First-principles data

Task: estimate the PBEsol result for Pt<sub>5</sub>W in P4/mmm.
Answer: lowest optical phonon at the zone centre (negative if imaginary) 48.68 cm⁻¹

Task: estimate the PET-OMat-S (machine-learned potential) result for Re<sub>5</sub>V<sub>3</sub> in P4/mmm.
Answer: shear modulus (Hill average) 136.0 GPa, Young's modulus (Hill average) 351.9 GPa, elastic constant C11 464.1 GPa, elastic constant C12 188.2 GPa, elastic constant C13 199.6 GPa and elastic constant C33 460.5 GPa

Q: What does WC give for Ca2BiSbO6 in R-3?
A: The mean electron mass is 0.59 electron masses.

Task: estimate the vdW-DF3-opt1 result for V6RhGa in Pm-3 (-2.25% biaxial strain in the (110) plane).
Answer: density of states within about 0.2 eV of the Fermi level 1.112 states/eV per atom